wurtzite-type AlN with yttrium substituted on 33.3% of the cation sites, (0001)-oriented film at +1% biaxial strain, single Al32Y16N48 special quasirandom structure by HSE06 on r2SCAN+rVV10 geometries (remark: this method missed its lab check) -> calculated band gap (counting any defect levels) 3.84 eV
the gas-phase dissociative ionization e⁻ + As(OH) → As + OH⁺ + 2 e⁻ by r2SCAN-D4//ωB97X-D3(BJ) (remark: not checked against measurements) -> reaction threshold energy from thermochemistry at 0 K 16.24 eV
MFM capacitor at V = 0 (film: Pca21 Hf0.5Zr0.5O2 (001), both electrodes: Mo (110)), 8 cation planes thick, ordered alloy, bcc Mo strained to fit the film, abrupt single-domain model, polarization counted from cubic fluorite, with 1/2 O removed and 1/2 F added for each outermost cation at its top interface, polarized away from the top interface by RPBE on r2SCAN+rVV10 geometries (remark: not checked against measurements) -> out-of-plane electric field in the film (negative when opposite to the polarization) -0.6 MV/cm
Si(100)-(2×1), with one OH and one H on each dimer, and every OH on the same side of the row, Hf atom (bonded to 4 F, and to 2 O of the surface) of intact adsorbed HfF4, coverage 0.85 per nm² by HSE06 ΔSCF on r2SCAN+rVV10 geometries (remark: not checked against measurements; less sure, as electrons probably drifted into a level that the hole pulls down; less sure for a transition metal in a compound) -> Hf 4f7/2 XPS peak shift in binding energy, referenced to Hf with 4 bonded F neighbours in HfF4 vapour -3.36 eV
tetragonal BaTiO3, aluminum at an interstitial site, μi = μi(pure element) for every species by rev-vdW-DF2 with HSE06 band edges (remark: the perfect host is probably unstable at 0 K; a lower state may be missing; not checked against measurements) -> energy of defect formation with the Fermi level at the gap centre -1.63 eV, energetically most favorable charge state, Fermi level halfway between VBM and CBM 3 e
amorphous indium-gallium oxide (1:2 In:Ga), In atom (with a share of the trapped electrons; neighbours O at 2.13, 2.15 and 2.36 Å; nearest metal Ga at 2.79 Å; 1.96 Å from the defect) at an O vacancy holding one H (charge -1; as H on metal; the missing O was bonded to 2 In and 1 Ga; nearest metals Ga at 1.5 Å, In at 2.0 Å, In at 2.4 Å, Ga at 3.0 Å and Ga at 3.4 Å) by HSE06 ΔSCF on r2SCAN geometries (remark: not checked against measurements; a learned potential made the glass; metals trap two of the electrons, and in HSE06 such forms are almost never as stable as charge +1; without the cell's charged background, about 0.2 eV higher per unit of positive charge) -> In 3d core-level binding energy shift relative to the In average in the defect-free film -0.77 eV
gas-phase negative ion formation via e⁻ + GaOBr → GaBr⁻ + O by PBE0-D3(BJ)//ωB97X-D3(BJ) (remark: not checked against measurements) -> reaction threshold energy from thermochemistry at 0 K 2.60 eV
adsorbate-free Co(0001) surface, ordered monolayer of the thiol C11H24OS (R-SH → RS* + ½ H2, R = 11-hydroxyundecyl), molecular coverage 5.44 nm⁻², 2 per periodic cell by optB88-vdW on rev-vdW-DF2 geometries (remark: not checked against measurements; noisy by about 0.05 eV) -> work function of the surface without the monolayer 5.24 eV
non-crystalline AlN, reaction Al-N + H2 → Al-H + H-N of one molecule with one Al-N bond, at one 1.79 Å bond picked for a low product, with the attacked Al bonded to 4 N, and the leaving N to 3 Al at angles of 107° and 136° to the bond, at the transition state by r2SCAN+rVV10 (remark: a learned potential made the glass; the attacked bond doesn't fully break) -> magnitude of the imaginary frequency with all other glass atoms fixed 522 cm^-1, separation between the Al under attack and the departing N 1.80 Å, d(Al–H) between the attacked atom and the attacking atom from the molecule 1.93 Å, attacking hydrogen–transferred hydrogen separation 0.79 Å, distance d(N–H) between the leaving and transferred atoms 2.21 Å
the aqueous cleavage of the Si-H bond of SiH(GeH3)F-H (a cluster model of SiGe) by F⁻, 3 further explicit waters, etchant at 1 mol/L, associative path by LC-ωPBE-D3(BJ)/SMD//B3LYP-D4 (remark: this method missed its lab check; no saddle was found, so a constrained structure stands in for it; in ωB97M-V/SMD it lies below a neighboring minimum, so is no barrier from that side) -> Gibbs free energy of the first transition state (Si-F bond formation) relative to the separated reactants at 25 °C 31.4 kJ mol⁻¹
Ca-substituted m-phase HfO2 (P21/c) with a Ca cation fraction of 3.12% and a compensating O-vacancy fraction of 1.56%, lattice-matched to the polar phase's (111) plane under 0% biaxial strain, own minimum-energy orientation, cation disorder from a single Hf31CaO63 SQS by r2SCAN+rVV10 (remark: the monoclinic phase is strongly distorted) -> mean Born dynamical charge of Ca 2.57 e, mean Born dynamical charge of Hf 5.16 e, mean Born dynamical charge of O -2.58 e
bixbyite In2O3, diffusion of the Sn_In-V_In complex, path: the lowest for long-range travel, charge -2 by DFT-HSE06 (remark: not checked against measurements) -> migration energy 2.78 eV
the gas-phase dissociative ionization e⁻ + Hhfac → CF3C(OH)CHCO + CF3⁺ + 2 e⁻, parent molecule: hexafluoroacetylacetone (enol) by PBE0-D3(BJ)//ωB97X-D3(BJ) -> reaction threshold energy from thermochemistry at 0 K 12.71 eV
the reaction cyclo[CH(SiI3)CHCHCHCH]* → cyclo[CH(SiI2)CHCHCHCH]* + I* on Ru/Si-terminated CsCl-type RuSi(110) by harmonic transition-state theory on rev-vdW-DF2 (remark: this method missed its lab check on barriers) -> log10 of the forward rate coefficient in s⁻¹ at 200 °C 11.8, log10 of the forward rate coefficient in s⁻¹ at 300 °C 12.0, log10 of the forward rate coefficient in s⁻¹ at 400 °C 12.1, base-10 logarithm of the per-site reverse rate constant in s⁻¹ at 300 °C and unit coverages -5.9, reactive sticking coefficient at 300 °C (log10) 0.0
amorphous indium-zinc oxide (1:3 In:Zn), O atom (bonded to 4 Zn at 1.94 to 2.01 Å), quenched structure 3, no defects by HSE06 on r2SCAN geometries (remark: such values missed their lab check; a learned potential made the glass) -> C_Q (e²qQ/h) of ¹⁷O 1.82 MHz
cobalt cluster containing 5 atoms, supported on molybdenum(110), lowest-energy geometry found, no chemical reaction with the support by r2SCAN+rVV10 (remark: this method missed its lab check; its magnetic state differs between methods) -> average adatom–adatom binding energy per atom of the cluster, isolated-adatom reference (positive = attractive) 0.30 eV, adatom detachment energy (one atom, final state an isolated adatom) 0.39 eV, average energy per atom needed to remove all atoms of the cluster from the surface to vacuum as free atoms 4.53 eV, splitting energy into 3-atom + 2-atom adsorbed clusters 0.66 eV